Calculations on HgCd2MgTe4 (Pm, no. 6) with BEEF-vdW (remark: without LO-TO splitting) yield a highest phonon wavenumber at q = 0 (without LO–TO splitting) of 234 cm-1.

Calculations on Al5P2As2Bi (R3m, no. 160) ((0001) biaxial strain, ε∥ = -1.5%, ε⊥ = 0) with DFT-PBEsol (remark: without LO-TO splitting) yield a highest phonon wavenumber at q = 0 (without LO–TO splitting) of 450 cm-1.

With DFT-PBEsol, we obtain for Hg3CdS3Se (R3m, no. 160) (remark: without LO-TO splitting) a highest phonon wavenumber at q = 0 (without LO–TO splitting) of 278 cm-1.

With DFT-r2SCAN, we obtain for Cu2LuLaO2Te2 (P4mm, no. 99) (in the LaLuCu2O2Se2 lattice) (remark: without LO-TO splitting) a highest phonon wavenumber at q = 0 (without LO–TO splitting) of 502 cm-1.

Calculations on ZnCuMgSr (R3m, no. 160) with DFT-PBEsol (remark: without LO-TO splitting) yield a highest phonon wavenumber at q = 0 (without LO–TO splitting) of 298 cm-1.

With Stillinger-Weber (force field), we obtain for Zn7HgS4Se4 (P3m1, no. 156) (remark: without LO-TO splitting) a highest phonon wavenumber at q = 0 (without LO–TO splitting) of 455 cm-1.

Calculations on In4ZnN4S (R3m, no. 160) with BEEF-vdW (remark: without LO-TO splitting) yield a highest phonon wavenumber at q = 0 (without LO–TO splitting) of 558 cm-1.

Calculations on Li3SbSe2Te2 (Cmm2, no. 35) with HISS (remark: without LO-TO splitting) yield a highest phonon wavenumber at q = 0 (without LO–TO splitting) of 358 cm-1.